Calculated properties

## TiHfCN (I-4m2)
r2SCAN results
DOS within ~0.2 eV of E_F: 0.291 states/eV per atom

## Zn5Se4Te (R3m)
PBEsol results
conduction-band effective mass: 0.08 m_0

## LiNbO3-type zinc metatitanate (R3c), under uniaxial strain of -1.5% in the [0001] direction
r2SCAN+D3(BJ)-ATM results
remark: without LO-TO splitting
ω_max(Γ): 791 cm-1

## Au4SnSiBi4 (Pm)
SG4 results
volume: 24.8 Å^3/atom

## Ta5Pt (C2/m)
optB88-vdW results
volume: 17.6 Å^3/atom

## K2Li2ThO4 (C2/m)
HLE16 results
average high-frequency dielectric constant: 2.759
polarization-averaged long-wavelength refractive index: 1.661

## Nb3Ru2Cu (P4/mmm)
LDA results
DOS within ~0.2 eV of E_F: 0.981 states/eV per atom

## Mn2Fe (C2/c)
vdW-DF-cx results
remark: doubtful: it includes the strain energy of another functional's geometry
ΔE_f: -0.07 eV per atom

## AgMgCuSe2 (P2/c)
r2SCAN results
remark: without LO-TO splitting
ω_max(Γ): 328 cm-1

## Rb2LiScF6 (Fm-3m)
GW (G0W0@HSE06) results
theoretical bandgap: 11.86 eV

## ZrPd2 (Fmmm)
HISS results
DOS within ~0.4 eV of E_F: 0.399 states/eV per atom

## SiSn (R-3m), +0.5% uniaxial strain along [0001]
LDA results
DOS within ~0.2 eV of E_F: 0.232 states/eV per atom
mean Fermi velocity ⟨v_F⟩: 4.682 10⁵ m/s